DFT results

formula; case; functional; remark; Ga 1s XPS binding energy shift (initial-state approximation) referenced to the mean of all Ga sites in the defect-free film [eV]; Ga 1s binding energy shift in the initial-state approximation, relative to the same atom without the defect [eV]
amorphous GaZnO_x (Ga/Zn = 5/1); "Ga atom (bonded to 4 O; 3.09 Å from the defect) at an O vacancy (charge +2; the missing O was bonded to 3 Ga; nearest metals Ga at 2.2 Å, Ga at 2.5 Å, Ga at 2.6 Å, Ga at 3.1 Å and Zn at 3.1 Å)"; r2SCAN meta-GGA; "not checked against measurements; a learned potential made the glass; without the cell's charged background, about 0.2 eV higher per unit of positive charge; with the core hole its sign may differ"; 0.14; 0.08
amorphous GaZnO_x (Ga/Zn = 1/1); "Ga atom (bonded to 4 O; 3.09 Å from the defect) at an O vacancy (charge 0; the missing O was bonded to 1 Ga and 2 Zn; nearest metals Zn at 1.4 Å, Ga at 1.7 Å, Zn at 1.9 Å, Ga at 3.1 Å and Ga at 3.4 Å)"; r2SCAN meta-GGA; "not checked against measurements; a learned potential made the glass; with the core hole its sign may differ"; 0.09; -0.35
amorphous GaZnO_x (Ga/Zn = 1/2); "Ga atom (neighbours O at 1.81, 1.84 and 1.94 Å; H at 1.58 Å; nearest metal Ga at 2.85 Å; 1.58 Å from the defect) at an O vacancy holding one H (charge -1; as H on metal; the missing O was bonded to 2 Ga and 1 Zn; nearest metals Zn at 1.8 Å, Ga at 1.9 Å, Ga at 2.1 Å, Zn at 2.7 Å and Ga at 3.4 Å)"; r2SCAN meta-GGA; "not checked against measurements; a learned potential made the glass; metals trap two of the electrons, and in HSE06 such forms are almost never as stable as charge +1; without the cell's charged background, about 0.2 eV higher per unit of positive charge; with the core hole its sign may differ"; 0.09; -0.11
glassy Ga2O3; "Ga atom (bonded to 4 O; 3.01 Å from the defect) at interstitial H (charge +1; as a hydroxyl; nearest metals Ga at 2.4 Å, Ga at 2.5 Å, Ga at 3.0 Å, Ga at 3.1 Å and Ga at 3.2 Å)"; r2SCAN meta-GGA; "not checked against measurements; a learned potential made the glass; without the cell's charged background, about 0.2 eV higher per unit of positive charge; with the core hole its sign may differ"; 0.05; 0.14
amorphous InGaO_x (In/Ga = 1/2); "Ga atom (bonded to 5 O; 2.93 Å from the defect) at an O vacancy holding one H (charge -1; as H on metal; the missing O was bonded to 3 Ga; nearest metals Ga at 1.9 Å, Ga at 2.2 Å, Ga at 2.5 Å, Ga at 2.5 Å and Ga at 2.9 Å)"; r2SCAN meta-GGA; "not checked against measurements; a learned potential made the glass; metals trap two of the electrons, and in HSE06 such forms are almost never as stable as charge +1; includes a lasting rearrangement of the glass; without the cell's charged background, about 0.2 eV higher per unit of positive charge; with the core hole its sign may differ"; 0.07; -0.22
amorphous In-Ga-Zn-O (In:Ga:Zn = 1:4:1); "Ga atom (bonded to 4 O; 2.75 Å from the defect) at an O vacancy holding one H (charge +1; as H on metal; the missing O was bonded to 1 In, 1 Ga and 1 Zn; nearest metals Ga at 2.1 Å, Zn at 2.1 Å, In at 2.7 Å, Ga at 2.7 Å and Zn at 3.1 Å)"; r2SCAN meta-GGA; "not checked against measurements; a learned potential made the glass; without the cell's charged background, about 0.2 eV higher per unit of positive charge; with the core hole its sign may differ"; -0.31; -0.21
amorphous In-Ga-Zn-O (In:Ga:Zn = 1:2:1); "Ga atom (bonded to 4 O; 3.89 Å from the defect) at interstitial H (charge -1; as H on metal; nearest metals Ga at 1.6 Å, Zn at 2.1 Å, In at 2.8 Å, Zn at 3.0 Å and Zn at 3.2 Å)"; r2SCAN meta-GGA; "not checked against measurements; a learned potential made the glass; usually not the lowest form at this charge; without the cell's charged background, about 0.2 eV higher per unit of positive charge; with the core hole its sign may differ"; -0.05; -0.22
amorphous In-Ga-Zn-O (In:Ga:Zn = 1:3:2); "Ga atom (bonded to 4 O; to 5 O without the defect; 2.25 Å from the defect) at an O vacancy (charge 0; the missing O was bonded to 1 In, 2 Ga and 1 Zn; nearest metals In at 1.6 Å, Ga at 2.0 Å, Zn at 2.1 Å, Ga at 2.2 Å and Zn at 3.6 Å)"; r2SCAN meta-GGA; "not checked against measurements; a learned potential made the glass; with the core hole its sign may differ"; 0.25; 0.18